| Formula | Space group | Theory | E<sub>f</sub> [eV per atom] |
|---|---|---|---|
| Al<sub>5</sub>NAs<sub>2</sub>PSb | Cm | SevenNet-l3i5 (machine-learned potential) | -0.44 |